Calculated properties

Os2Np (space group No. 227) was studied in r2SCAN, where its Fermi-level DOS including spin-orbit effects equals 1.00 per eV per atom.
MoMnFeAl (space group F-43m) was studied in r2SCAN, where its net magnetic moment μ equals 0.00 μ_B/atom.
Within r2SCAN, AuAgLa2 (space group No. 6) is found to have a La 5d PDOS at EF (states/eV/La atom) of 0.90, a La 4f PDOS at EF (states/eV/La atom) of 0.098, an Ag 4d PDOS at EF (states/eV/Ag atom) of 0.036 and an Au 5d PDOS at EF (states/eV/Au atom) of 0.044.
Within r²SCAN+rVV10, C18H14BrNO2S (space group No. 2) is found to have an EFG tensor eigenvalue Vzz for N of -7.28 ×10²¹ V/m², a (Vxx − Vyy)/Vzz at the N site of 0.63, a N quadrupolar coupling constant CQ (absolute value) of 3.60 MHz, a N NQR frequency ν_NQR (highest line) of 3.27 MHz, an EFG tensor eigenvalue Vzz for S of 19.6 ×10²¹ V/m² and a (Vxx − Vyy)/Vzz at the S site of 0.44.
Within r2SCAN, InNb3B2 (space group No. 194) is found to have a real dielectric function ε1(633 nm) of 6.1 and an ε″(633 nm) of 18.
AlCo6Ge (space group No. 123) was studied in r2SCAN, where its net magnetic moment μ equals 1.15 μ_B/atom.
Within r2SCAN, SrBaNF (space group No. 160) is found to have a theoretical direct band gap deformation potential ∂Eg,dir/∂ln V of 1.06 eV and a bulk modulus of 50.7 GPa.
SrCaGa2Sn2 (space group P63/mmc) was studied in r2SCAN, where its average Bader volume of Sr equals 21.9 Å^3, its average Bader volume of Ca equals 14.2 Å^3, its average Bader volume of Ga equals 24.0 Å^3 and its average Bader volume of Sn equals 38.7 Å^3.
Within r2SCAN, VTaB4 (space group No. 71) is found to have an ε2^inter(3 eV) of 9.1 and an ε2^inter(5 eV) of 9.6.
Within r2SCAN, La2RuAgZn (space group P21/m) is found to have an Ag 4d orbital occupancy per atom of 9.8, an EF-referenced center of mass of the occupied Ag 4d partial DOS of -5.12 eV, a Zn 3d orbital occupancy per atom of 10 and an EF-referenced center of mass of the occupied Zn 3d partial DOS of -7.27 eV.
AgCeBaSeS2 (space group No. 63) was studied in r²SCAN+rVV10, where its distance between the nearest silver and sulfur atoms equals 2.52 Å, its distance between the nearest silver and selenium atoms equals 2.65 Å, its distance between the nearest cerium and sulfur atoms equals 2.90 Å and its distance between the nearest barium and selenium atoms equals 3.20 Å.
PaCs2Cl6 (space group No. 225) was studied in r²SCAN+rVV10, where its theoretical band-gap energy equals 1.32 eV.
NiGeTe4 (space group P2/m) was studied in r²SCAN+rVV10, where its reflectance at 450 nm equals 47 %, its reflectance at 550 nm equals 50 %, its reflectance at 633 nm equals 57 % and its reflectance at 650 nm equals 58 %.
Al3Ti4Hf2C3 (space group No. 15) was studied in r2SCAN, where its Hf 5d orbital occupancy per atom equals 2.9, its Ti 3d orbital occupancy per atom equals 2.8, its EF-referenced center of mass of the occupied Ti 3d partial DOS equals -2.34 eV, its Al 3p orbital occupancy per atom equals 2.5, its EF-referenced center of mass of the occupied Al 3p partial DOS equals -2.92 eV and its C 2p orbital occupancy per atom equals 3.3.
Ga3VTi2 (space group No. 71) was studied in r2SCAN, where its volume per atom equals 15.7 Å3/atom.
ZnLi4N3H3 (space group No. 44) was studied in r2SCAN, where its volume per atom equals 8.0 Å3/atom.